KMg4(PO4)3 (space group Pnnm)
functional: r²SCAN
shortest P–O bond length: 1.51 Å
shortest Mg–O bond length: 1.94 Å
shortest K–O bond length: 2.75 Å